r2SCAN+rVV10 gives Sc2SnSe5 [C2/m] a cell volume per atom of 25.4 Å³/atom.
r2SCAN+rVV10 predicts that Re(NH3)2O(OH)2 [P1] has a cell volume per atom of 6.9 Å³/atom.